First-principles data

We ran RPBE//rev-vdW-DF2 on the reaction Ir(EtCp)(chd)* → Ir(cyclo[C(CHCH3)CHCHCHCH])(chd)* + H* on Ir(111) (chd: 1,3-cyclohexadiene) (remark: this method puts whole depositions too far uphill) and found that its reaction energy relative to isolated adsorbed species, without coadsorbate interactions is -1.42 eV. We ran PBEsol at r²SCAN's lattice on a Si_i center in β-trisilicon tetranitride (charge +1, S6 symmetry, atom: the defect's Si, with 6 N and 6 Si as neighbours) and found that its Einstein frequency along the stiffest axis (all other atoms fixed) is 219 cm-1.